DFT results

cubic Fe5Hf [F-43m, no. 216] was studied in PET-OMat-S (machine-learned potential), where its G_VRH equals 68.92 GPa, its Young's modulus (Voigt–Reuss–Hill average) equals 180.8 GPa, its C11 equals 240.3 GPa, its C12 equals 119.7 GPa, its C44 equals 75.30 GPa and its ν_VRH equals 0.312.

Y6Ru4AgAu [I4/mmm] was studied in PET-OMAD-S (machine-learned potential), where its G_VRH equals 37.01 GPa, its Young's modulus (Voigt–Reuss–Hill average) equals 98.48 GPa, its highest phonon frequency at q = 0 for the cell used in the calculation equals 210.7 cm-1, its mixing enthalpy with respect to P4/mmm Y3Ru2Au and P4/mmm Y3Ru2Ag equals -2.054 meV/atom, its ν_VRH equals 0.330 and its speed of sound (longitudinal, polycrystalline) equals 4.139 km/s.

Within PET-OMat-S (machine-learned potential), orthorhombic Al4IrCuTa4 [Amm2, no. 38] is found to have a G_VRH of 66.84 GPa, a Young's modulus (Voigt–Reuss–Hill average) of 176.8 GPa, a ν_VRH of 0.322, a speed of sound (longitudinal, polycrystalline) of 4.738 km/s, a shear sound speed (polycrystalline) of 2.426 km/s and a Debye temperature from elastic constants of 321.8 K.

Within PET-OMAD-S+D3(BJ) (machine-learned potential), CsRbIn2Cl6 [Cm] is found to have a G_VRH of 4.31 GPa, a Young's modulus (Voigt–Reuss–Hill average) of 11.35 GPa, a ν_VRH of 0.316, a speed of sound (longitudinal, polycrystalline) of 2.182 km/s, a shear sound speed (polycrystalline) of 1.133 km/s and a Debye temperature from elastic constants of 118.1 K.

AuVO3 [Cm] was studied in PBEsol, where its G_VRH equals 20.89 GPa, its Young's modulus (Voigt–Reuss–Hill average) equals 57.71 GPa, its ν_VRH equals 0.382, its speed of sound (longitudinal, polycrystalline) equals 4.186 km/s and its shear sound speed (polycrystalline) equals 1.832 km/s.

Within PET-OMat-S (machine-learned potential), hexagonal Cu2Sc3Mg3 [P-62m, no. 189] is found to have a G_VRH of 26.94 GPa, a Young's modulus (Voigt–Reuss–Hill average) of 70.11 GPa, a C11 of 95.99 GPa, a C12 of 49.51 GPa, a C13 of 38.72 GPa and a C33 of 85.87 GPa.

Within PET-MAD-S 1.6 (machine-learned potential), orthorhombic AlCuAg [Ama2, no. 40] is found to have a G_VRH of 42.30 GPa, a Young's modulus (Voigt–Reuss–Hill average) of 112.2 GPa, a ν_VRH of 0.326, a speed of sound (longitudinal, polycrystalline) of 4.620 km/s, a shear sound speed (polycrystalline) of 2.346 km/s and a Debye temperature from elastic constants of 322.6 K.

Within MACE-MPA-0 (machine-learned potential), trigonal CuAu2Pt3 [P-3m1, no. 164] is found to have a G_VRH of 49.06 GPa, a Young's modulus (Voigt–Reuss–Hill average) of 136.1 GPa, a C11 of 315.2 GPa, a C12 of 173.2 GPa, a C13 of 142.7 GPa and a C33 of 270.8 GPa.

tetragonal Zn4SSe2Te [I-4, no. 82] was studied in Stillinger-Weber (force field), where its G_VRH equals 33.29 GPa, its Young's modulus (Voigt–Reuss–Hill average) equals 87.12 GPa, its C11 equals 111.3 GPa, its C12 equals 59.86 GPa, its C13 equals 58.09 GPa and its C33 equals 108.2 GPa.

Hf5ZrGa2N2 [Amm2] was studied in PET-MAD-S 1.6 (machine-learned potential), where its G_VRH equals 89.25 GPa, its Young's modulus (Voigt–Reuss–Hill average) equals 217.9 GPa, its ν_VRH equals 0.221, its speed of sound (longitudinal, polycrystalline) equals 4.624 km/s, its shear sound speed (polycrystalline) equals 2.768 km/s and its Debye temperature from elastic constants equals 358.8 K.

trigonal Cu2YLaO4 [P-3m1, no. 164] was studied in PBEsol, where its G_VRH equals 28.58 GPa, its Young's modulus (Voigt–Reuss–Hill average) equals 79.31 GPa, its C11 equals 168.1 GPa, its C12 equals 72.27 GPa and its C13 equals 88.94 GPa.

Within PBEsol, trigonal YLi2NaAs2 [P-3m1, no. 164] is found to have a G_VRH of 42.89 GPa, a Young's modulus (Voigt–Reuss–Hill average) of 98.02 GPa, a C11 of 123.2 GPa, a C12 of 23.15 GPa and a C13 of 21.79 GPa.

Within PBEsol, Cs3Ag2I [P4/mmm] is found to have a G_VRH of 6.63 GPa, a Young's modulus (Voigt–Reuss–Hill average) of 16.37 GPa, a C11 of 18.57 GPa, a C12 of 6.67 GPa and a C13 of 6.84 GPa.

ZrRu4Zn2Ge [P4/mmm] was studied in PET-OMat-S (machine-learned potential), where its G_VRH equals 81.31 GPa, its Young's modulus (Voigt–Reuss–Hill average) equals 213.1 GPa, its C11 equals 299.0 GPa, its C12 equals 116.0 GPa, its C13 equals 144.5 GPa and its C33 equals 276.2 GPa.

cubic NbAg3S4 [P-43m, no. 215] was studied in PET-OMat-S+D3(BJ) (machine-learned potential), where its G_VRH equals 12.06 GPa, its Young's modulus (Voigt–Reuss–Hill average) equals 31.68 GPa, its C11 equals 62.49 GPa, its C12 equals 11.06 GPa, its C44 equals 6.87 GPa and its ν_VRH equals 0.313.

tetragonal W3Nb [P4/mmm, no. 123] was studied in PET-OMAD-S (machine-learned potential), where its G_VRH equals 97.83 GPa, its Young's modulus (Voigt–Reuss–Hill average) equals 260.5 GPa, its relative total energy (Fm-3m phase taken as zero) equals 10.40 meV/atom, its ν_VRH equals 0.332, its speed of sound (longitudinal, polycrystalline) equals 4.833 km/s and its shear sound speed (polycrystalline) equals 2.426 km/s.